Within HSE06@PBE, LiBiHf2O6 (C2/m) (+1.6% biaxial strain parallel to (001)) is found to have a calculated E_g of 4.41 eV.
As measured, FeOF (rutile, P42/mnm) has a density of 4.58 g/cm³ (X-ray density, X-ray cell). Within r2SCAN, FeOF (Pmn21) is found to have a unit cell dimension a of 3.014 Å, a cell length b of 4.629 Å, a unit cell dimension c of 4.672 Å, a theoretical density of 4.629 g/cm^3, a ⟨d_NN⟩ of 1.935 Å and a smallest first-neighbour distance of oxygen of 1.852 Å.
SnGeSeTe (P4mm) was studied in PBEsol, where its formation energy per atom equals -0.25 eV per atom.
TaMo (R-3m) (+1.5% biaxial strain parallel to (0001)) was studied in PET-OMAD-S (machine-learned potential), where its volume per atom equals 16.6 Å^3/atom.
Within rSCAN, a sheet of AsP (-0.75% biaxial strain in its plane) is found to have a calculated E_g of 0.62 eV.
Within PBE, Ni4SiGe3 (Pm) (+2% biaxial strain parallel to (100)) is found to have a volume per atom of 13.7 Å^3/atom.
CdZn3SO3 (Pm) (+1.5% biaxial strain in the (001) plane) was studied in r2SCAN, where its calculated smallest valence-to-conduction band gap at the same k-point equals 0.710 eV.
Within PBEsol, Ca3PbS (Pm-3m) (under 1 GPa) is found to have a calculated E_g of 0.00 eV.
Within PBE, orthorhombic La2TiO5 is found to have a direction-averaged hole mass m_h (harmonic mean) of 2.300 m₀.
Ga3PAsSb (Imm2) was studied in PBEsol, where its calculated smallest valence-to-conduction band gap at the same k-point equals 0.254 eV.
Ta3C2 (R3m) was studied in PET-OMAD-S (machine-learned potential), where its compression modulus equals 248 GPa.
Within MACE-MPA-0 (machine-learned potential), Pb2SeTe (P-6m2) (under 8 GPa) is found to have a volume per atom of 33.9 Å^3/atom.